First-principles data

DFT-PBE gives a neutral Al-site vacancy (V_Al) in AlAs (32-atom cell) an average outward breathing displacement of the defect's nearest neighbours of -0.100 Å and a displacement d_max of the most displaced host atom of 0.100 Å.
DFT-PBE gives the Hf5CN4(1 1 0) surface in I4/m (10.2 Å film) a mean nearest-neighbor separation of 2.180 Å, a z_max − z_min of the slab's atomic positions of 9.150 Å and a minimum nearest-neighbour distance of 2.072 Å.
DFT-PBE gives a neutral Cd-site vacancy (V_Cd) (next to 4 Te) in Cd3SeTe2 in I-4m2 (30-atom cell) a calculated maximum bandgap in the neighbourhood of the Fermi energy of 0.707 eV and a calculated energy gap between occupied and unoccupied states of 0.000 eV.
DFT (LDA) gives the Rb2PdTe2(1 0 0) surface in Immm (6.0 Å film) a γ_surf of 0.63 J/m2.
LAK gives a Ga-on-Si substitution (Ga_Si) (11-fold site) in Ni7Si4 in P-6m2 (25% Ga) (remark: doubtful: the average over energy may be far from the value at the Fermi level itself, and can even change the other way) a DOS near EF (about ±0.4 eV) of 0.529 states/eV per atom.
HSE06@PBE predicts that the (010) surface of Ge2SiN4 in P21/m (7.6 Å film) has a calculated direct gap Eg,dir of 2.269 eV.
rev-vdW-DF2 predicts that a sheet of β-MgCl2 in P-3m1 (2 layers) has an electron affinity χ of 2.54 eV.
DFT-PBEsol gives a neutral interstitial F atom (F_i) in GaB2As3 in P3m1 (36-atom cell) a DOS near EF (about ±0.4 eV) of 0.063 states/eV per atom.
PBE+rVV10L gives Pt2S2SeTe in Pm (remark: doubtful: it includes the strain energy of another functional's geometry) an E_form of -0.36 eV atom⁻¹.
HSEsol predicts that AlIn7P6As2 in C2 (remark: doubtful: it includes the strain energy of another functional's geometry) has a ΔE_mix vs. I212121 In4P3As and I212121 Al4P3As of 1.986 meV per atom.
PET-OMat-S (machine-learned potential) gives AlInGa4P3As3 in P1 a bulk elastic modulus of 64 GPa.
PBE+U predicts that the (111) surface of Cu2O in Pn-3m (5.0 Å film) has a γ_surf of 0.84 J/m2.
DFT (LDA) gives the Sn2CGe(1 0 0) surface in Pmn21 (3.9 Å film) an electron affinity χ of 4.08 eV.
DFT (r2SCAN) predicts that BiSbSeTe2 in P2/m has a calculated direct gap Eg,dir of 0.313 eV.
DFT (LDA) gives NaLi2CuTiSe4 in P-42m a conduction-band effective mass of 1.11 m0.
TPSS gives Si3GeC2 in P21 a DOS near EF (about ±0.4 eV) of 0.182 states/eV per atom.
DFT (r2SCAN) gives the SnTe2(0 0 1) surface in Pa-3 (3.7 Å film) (remark: doubtful) a work function of 4.10 eV.
DFT (r2SCAN) predicts that the Be3CdS3Se(11-20) surface in R3m (9.0 Å film) has a γ_surf of 0.19 J/m2.
DFT (r2SCAN) gives the tetragonal HfO2(1 0 0) surface (3.6 Å film) an IP of 6.38 eV.
B3LYP predicts that a sheet of GeBiSbTe4 in R3m (1 layer) (remark: doubtful) has an electron affinity χ of 4.00 eV.
DFT-PBE predicts that the Nb2WCrN2(1 1 0) surface in P4mm (6.5 Å film) (remark: doubtful) has a DOS near EF (about ±0.2 eV) of 0.586 states/eV per atom.
DFT-PBEsol gives MoCrSi2 in P21 a minimum nearest-neighbour distance of 2.340 Å.
DFT-PBE gives a Nb-on-Ti substitution (Nb_Ti) (site 5 of 5) in TaTi7Si8 in Pmmm (1 in 14) a DOS near EF (about ±0.4 eV) of 0.580 states/eV per atom.
DFT-PBE predicts that the L10 MnGa(1 0 1) surface (8.7 Å film) has a mean nearest-neighbor separation of 2.636 Å, a z_max − z_min of the slab's atomic positions of 6.957 Å and a minimum nearest-neighbour distance of 2.634 Å.